DFT results

1. NaHSe in P21/m, +1.5% shear strain between [001] and [010]: GLLB-SC hole mass (harmonic mean over directions) 0.897 m_e
2. Cs2TiF2Cl4 in C2/m: PBEsol volume 28 Å³/atom
3. LaSH in P-6m2, P = 9 GPa: r2SCAN calculated smallest direct gap 2.750 eV
4. PtNi3La4O10 in P-1, -3% biaxial strain parallel to (001): HSE06 largest spin moment on one atom 1.719 μB, energy relative to the unstrained cell 17.59 meV/atom, mean in-plane stress, positive in tension -7.149 GPa
5. LuCu2Al3 in P6/mmm: PBEsol+U density of states within about 0.2 eV of the Fermi level 0.269 states/eV per atom
6. Al2NbV3N2 in P3m1: r2SCAN density of states within about 0.2 eV of the Fermi level 0.557 states/eV per atom
7. LiNbS3 in R-3: PBE0 calculated smallest direct gap 2.498 eV
8. V2Ti3N4 in C2/m, P = 16 GPa: r2SCAN longest distance from V to its first shell of neighbours 2.059 Å, change in volume -5.352 %
9. NbTlO4 in P2/c: SevenNet-0 (machine-learned potential) lowest optical phonon at the zone centre (negative if imaginary) 68.70 cm⁻¹
10. PdPt4CdSb in P4/mmm: PBEsol+DMFT largest lasting moment of a d shell in the paramagnet 0.012 μB, largest instantaneous moment of a d shell 0.647 μB, mass enhancement of the quasiparticles 1.005
11. Cu2ZrK2S4 in C2/m: PET-OMat-S (machine-learned potential) shear modulus (Hill average) 25.92 GPa, Young's modulus (Hill average) 65.43 GPa, Poisson's ratio (Hill average) 0.262, longitudinal speed of sound in a polycrystal 4.644 km/s, transverse speed of sound in a polycrystal 2.636 km/s, elastic Debye temperature 316.2 K
12. C7H5N3O6 in P-1: HSE06+D3 calculated smallest direct gap 4.050 eV
13. GaBiAg2S4 in I-42m: MVS hole mass (harmonic mean over directions) 0.637 m_e
14. TiO in P-62m: LAK energy of formation -2.8 eV/atom; vs observed: TiO (phase not stated): formation enthalpy -519.7 kJ/mol (298 K)
15. InScN2 in Pmc21: PBEsol hole mass (harmonic mean over directions) 1.594 m_e, shear modulus (Hill average) 43.74 GPa, Young's modulus (Hill average) 118.8 GPa, Poisson's ratio (Hill average) 0.358, longitudinal speed of sound in a polycrystal 6.120 km/s
16. HfNF in R-3m: PBEsol lowest optical phonon at the zone centre (negative if imaginary) 115.7 cm⁻¹, mean electronic relative permittivity 5.499, long-wavelength refractive index (mean over directions) 2.345, birefringence (extraordinary less ordinary index) -0.307